DFT results

Task: estimate the transition-state theory on HSE06-D3(BJ)//r2SCAN+rVV10 with a ωB97M-V cluster correction result for the etch step (*O)3Si(OCH3) + HF(g) + HF(g) → (*O)3SiF + CH3OH(g) + HF(g) (HF replacing OCH3, with a second HF as the proton's relay) on α-cristobalite SiO2(101) with 4.9 OCH3 per nm² (1.63 nm² cell) (remark: r2SCAN+rVV10 missed its lab check on barriers).
Answer: log10 of the rate constant in s⁻¹ for passage from the adsorbed state through the TS at 25 °C -5.6, log10 of the rate constant in s⁻¹ for passage from the adsorbed state through the TS at 250 °C 1.3 and log10 of the rate constant in s⁻¹ for passage from the adsorbed state through the TS at 600 °C 4.9